## Y4ZrN5 (space group I4/m, No. 87)
DFT (PBEsol) results
formation energy: -1.93 eV/atom